| Compound | Symmetry | Case | lab value | Functional | Remark | Highest zone-center phonon frequency [cm⁻¹] |
|---|---|---|---|---|---|---|
| ZrZnPb2 | P4/mmm | at 1.5 GPa | - | HSE06 | without LO-TO splitting | 164 |
| intermetallic RbBaBi | P4/nmm | - | - | r2SCAN | without LO-TO splitting | 93 |
| Na2InRhCl6 | R3 | on the lattice of Na2LiRhCl6 | - | HSE06 | without LO-TO splitting | 272 |
| ScPtPdZn | I-4m2 | - | - | MACE-MPA-0 (machine-learned potential) | without LO-TO splitting | 227 |
| Rb$_2$AuCuS$_2$ (rubidium gold copper sulfide) | C2/m | - | - | r2SCAN | without LO-TO splitting | 396 |
| RbScC$_2$O$_6$ | R$\bar{3}$ | - | - | HSE06 | without LO-TO splitting | 1463 |
| intermetallic MnCuZn$_6$ | P4/mmm | +1% biaxial strain parallel to (001) | - | r2SCAN | without LO-TO splitting | 222 |
| YAuGe (yttrium gold germanide) | P6$_3$mc | - | - | MACE-MPA-0 (machine-learned potential) | without LO-TO splitting | 189 |
| BaSe2S | P-421m | - | - | PBEsol+D3 | without LO-TO splitting | 357 |
| CsCdSbCl6 | P312 | - | - | PBEsol | without LO-TO splitting | 246 |
| CaCu2Sn2 | C2/m | on the lattice of SrCu2Sn2 | - | PBEsol | without LO-TO splitting | 207 |
| Fr$_2$NaGaCl$_5$F | I4mm | - | - | r²SCAN+D3(BJ)-ATM | without LO-TO splitting | 455 |
| AuGaS$_2$ (gold gallium sulfide) | I$\bar{4}$2d | - | - | PBEsol+SOC | without LO-TO splitting | 347 |
| VWC (vanadium tungsten carbide) | P31m | - | - | PBEsol | without LO-TO splitting | 742 |
| Sr$_2$Ca$_2$Bi$_2$S (strontium calcium bismuth sulfide) | I4/mmm | - | - | rev-vdW-DF2 | without LO-TO splitting | 394 |
| intermetallic TaCu$_2$ | P6/mmm | - | - | r2SCAN | without LO-TO splitting | 255 |
| Sc$_2$LaSi$_6$ (scandium lanthanum silicide) | P6/mmm | - | - | PBEsol | without LO-TO splitting | 507 |
| K$_3$RbF$_4$ (potassium rubidium fluoride) | Cmmm | - | - | PBEsol | without LO-TO splitting | 263 |
| TiIrCuAl | F-43m | - | - | MACE-MPA-0 (machine-learned potential) | without LO-TO splitting | 286 |
| Al$_2$Te$_5$ (aluminum telluride) | Cmc2$_1$ | - | - | PET-OMAD-S+D3(BJ) (machine-learned potential) | without LO-TO splitting | 374 |
| C | Fd-3m | +2.25% shear strain between [001] and [110] | unstrained C (diamond, Fd-3m): highest zone-centre phonon 1332.3 cm⁻¹ (Raman) | PBEsol | without LO-TO splitting | 1335 |
| intermetallic LiTiRhPb | F$\bar{4}$3m | - | - | PBEsol | without LO-TO splitting | 387 |
| Sc$_2$InGaN$_4$ (scandium indium gallium nitride) | R$\bar{3}$m | - | - | PBEsol | without LO-TO splitting | 628 |
| Ni3SnN | Pm-3m | - | - | optB88-vdW | without LO-TO splitting | 479 |